DFT results

[transition-state theory on optB88-vdW//r2SCAN+rVV10 (no better than guessing on published processes)] bare TiN(100) versus amorphous SiO2 with 4.1 OH per nm², initial uptake of bis(ethylbenzene)molybdenum after the inhibitor acetylacetone (enol) (100 Pa; a layer with a one-molecule gap in each cell wherever it stays), precursor at 10 Pa (remark: r2SCAN+rVV10 missed its lab check on sticking probabilities; first steps on ideal surfaces, not a film's selectivity; one patch of a glass that a learned potential made; the limits are for a further step that takes 1 s or no time; the slab has a lower form; this approach missed its lab check on selectivity; uptake on SiO2 is rough; uptake on TiN(100) is rough): lower limit of log10 of the uptake rate on TiN(100) over that on SiO2 (150 °C) = -18.7, lower limit of log10 of the uptake rate on TiN(100) over that on SiO2 (250 °C) = -14.2, lower limit of log10 of the uptake rate on TiN(100) over that on SiO2 (350 °C) = -11.9, upper limit of log10 of the uptake rate on TiN(100) over that on SiO2 (150 °C) = -15.6, upper limit of log10 of the uptake rate on TiN(100) over that on SiO2 (250 °C) = -9.9, upper limit of log10 of the uptake rate on TiN(100) over that on SiO2 (350 °C) = -6.1